Computed values

| formula | symmetry | system | theory | result | experiment |
|---|---|---|---|---|---|
| Si16Sb8As30Te9 | P-3 | - | r2SCAN+rVV10 | formation energy from the elements -0.1 eV per atom | - |
| CoO | P63/mmc | - | r2SCAN+U | formation energy from the elements -1.2 eV per atom | CoO (cubic, Fm-3m): formation enthalpy -239.3 kJ/mol, or -1.24 eV/atom (298 K) |
| Mg1 Mn4 Te5 | #194 | - | r2SCAN+rVV10 | maximum spin polarization of the current over all directions 0.0 %; largest altermagnetic band splitting 0.00 eV; average AM spin splitting 0.000 eV; stabilization energy of the best altermagnetic state over the best non-altermagnetic state -2.6 meV per magnetic atom | - |
| Ba2 Fe2 O5 | #15 | - | r2SCAN+rVV10 | atomic volume 14 A^3/atom | - |
| Cs1 Hg1 I1 | #194 | - | PBE | calculated min. direct gap 2.60 eV | - |
| B2 Cd1 O4 | #7 | - | r²SCAN | calculated band gap E_g 4.0 eV | - |
| Sb5 Ta1 U3 | #193 | - | r2SCAN+rVV10 | ρ 11.01 g/cm^3; cohesive energy of the solid 5.01 eV per atom; N(E_F) 0.64 per eV per atom | - |
| As1 Ca2 Cl1 | #166 | - | r2SCAN+rVV10 | net magnetic moment μ 0.0 μB per atom | - |
| Ag3 F7 Ni2 | #12 | - | r2SCAN+U | atomic volume 13 A^3/atom | - |
| Sn1 Th1 | #63 | nonmagnetic calculation | r²SCAN | atomic volume 30 A^3/atom | - |
| Hf2 Pt5 Sc2 U1 | #63 | - | r²SCAN | atomic volume 19 A^3/atom | - |
| Gd2 O13 Th5 | #1 | - | r2SCAN, at 300 K with vibrations | phonon-corrected volume V at 300 K from the r2SCAN meta-GGA 15.27 A^3/atom | - |